{"formula": "LiTiNbO₅", "sg": "I4/m", "case": "nonmagnetic calculation", "xc": "r2SCAN meta-GGA", "formation energy [eV/atom]": -2.90}
{"formula": "zinc-blende GeSi", "sg": "F-43m", "xc": "MPB, on r2SCAN with the gap of HSE06", "least pitch of two waveguides at 1550 nm [nm]": 991}